Simulation summary

According to HSE06, the complex formed by a carbon-on-silicon antisite and carbon-site fluorine (CSi–FC) in 4H-silicon carbide (4H polytype, charge 0, spin 1/2, on the hexagonal site of Si and the quasi-cubic site of C, about Cs symmetry, nucleus: Si with 4 C at 1.88 to 1.90 Å, 2.64 Å from the atom with the most spin, mean of 2 alike) has a net unpaired spin inside the atomic Voronoi polyhedron of 0.035 electrons, an integrated s spin density inside the atomic PAW sphere of 0.006 electrons, a p-orbital spin population in the atom's PAW sphere of 0.007 electrons and a d-projected spin magnetization within the atom's PAW sphere of 0.008 electrons.